{"compound": "cubic yttria", "system": "S_O center", "method": "DFT (r2SCAN)", "remark": "this charge state isn't settled", "distance from the S atom to its nearest neighbour, Y (charge -1) [Å]": 2.51, "displacement of the S atom from the lattice site (charge -1) [Å]": 0.39}